Computed values

crystal, symmetry, functional, calculated minimum direct band gap [eV], D_calc [g cm⁻³], decomposition energy ΔE_d (compound minus competing phases) [meV atom⁻¹]
LiZrAsS, "R3m, no. 160", HSE, 1.55, 4.38, 105